Simulation summary

With mBJ, we obtain for N_O (site 3 of 6) in AlInMg3O6 in No. 160 (on 1 of 18 sublattice sites) a net spin magnetic moment per cell of 1 μ_B and a maximum atom-resolved spin moment of 0.596 μ_B.
Calculations on Li_Nb in fergusonite yttrium niobate (on 1 of 8 sublattice sites) with r²SCAN yield a net spin magnetic moment per cell of 4 μ_B and a maximum atom-resolved spin moment of 0.783 μ_B.
With mBEEF, we obtain for V_F× (4-fold site) in F3KLi2 in No. 139 (54 atoms/cell) a net spin magnetic moment per cell of 1 μ_B and a maximum atom-resolved spin moment of 0.016 μ_B.
Calculations on Ag_Zn in β-zinc oxalate (on 1 of 4 sublattice sites) with r2SCAN+rVV10 yield a net spin magnetic moment per cell of 1 μ_B and a maximum atom-resolved spin moment of 0.496 μ_B.
Calculations on V_As× (next to 1 B) in Al3As5B2 in No. 8 (30 atoms/cell) with r2SCAN0 yield a net spin magnetic moment per cell of 1 μ_B.
With r2SCAN+rVV10, we obtain for Ru_Hf in OII-hafnium oxide (on 1 of 8 sublattice sites) a net spin magnetic moment per cell of 2 μ_B.
Calculations on Mn_Al (next to 1 C and 3 N) in Al6C3N2 in No. 166 (on 1 of 24 sublattice sites) with SCAN+rVV10 yield a net spin magnetic moment per cell of 4 μ_B and a maximum atom-resolved spin moment of 4.007 μ_B.
Calculations on V_Mg× in eitelite C2MgNa2O6 (44 atoms/cell) with r²SCAN yield a net spin magnetic moment per cell of 2 μ_B and a maximum atom-resolved spin moment of 0.134 μ_B.